Computed values

1. AlYSc2O6 [R3]: MACE-MPA-0+D3(BJ) (machine-learned potential) lowest zone-center optical phonon frequency (negative if imaginary) 172.1 cm-1
2. LaCu2InO4 [C2/m]: DFT-PBE lowest zone-center optical phonon frequency (negative if imaginary) 70.43 cm-1
3. CrNiF4 [Cmmm]: PET-OMat-S (machine-learned potential) (remark: not the ground state) lowest zone-center optical phonon frequency (negative if imaginary) -266.9 cm-1
4. Sn2RbKO3 [R-3m], under biaxial strain of +1.6% in the (0001) plane, other dimensions fixed: DFT (LDA) lowest zone-center optical phonon frequency (negative if imaginary) -83.31 cm-1